DFT results

Within Meep, on r²SCAN with the gap of HSE06, 24R-SiC (R3m) is found to have a flat-lens zone efficiency at λ = 532 nm of 65 %. Within Meep, on r²SCAN with the gap of HSE06, Th4TiGe4MoN14 (P1) is found to have a flat-lens zone efficiency at λ = 532 nm of 67 %. YAlSeS2 (Pnma) was studied in Meep, on r²SCAN+rVV10 with the gap of HSE06, where its flat-lens zone efficiency at λ = 532 nm equals 80 %. Within Meep, on r²SCAN with the gap of HSE06, SrTiN2 (P4/nmm) is found to have a flat-lens zone efficiency at λ = 532 nm of 24 %.